We ran DFT (LDA) on TiMoAuAl in Pmmm and found that its density of states within about 0.2 eV of the Fermi level is 0.673 states/eV per atom and its mean Fermi velocity is 3.068 10⁵ m/s.